Pd2AgGa (space group #123) / PBEsol / compression modulus 158 GPa
Ga6AsN5 (space group #157) / PET-MAD-S 1.6 (machine-learned potential) / compression modulus 158 GPa
Si2CSn (space group #10) / PET-OMat-S (machine-learned potential) / compression modulus 76 GPa
NbMo4Cr (space group #123) / PBEsol / compression modulus 259 GPa
Sc6As2Se3S (space group #5) / r2SCAN / compression modulus 90 GPa
MgBe7C4 (space group #215) / PET-MAD-S 1.6 (machine-learned potential) / compression modulus 169 GPa
YbHCl (space group #129) / r2SCAN / compression modulus 49 GPa
Hf4Ta3C7 (space group #12) / PET-MAD-S 1.6 (machine-learned potential) / compression modulus 234 GPa
Cu4TiGeSe6 (space group #8) / SevenNet-0 (machine-learned potential) / compression modulus 56 GPa
ZrHfPd2 (space group #65) / PBEsol / compression modulus 149 GPa
CoPd3PtNi4 (space group #42) / PET-OMat-S (machine-learned potential) / compression modulus 178 GPa
Mn2ZnC (space group #166) / PBEsol / compression modulus 164 GPa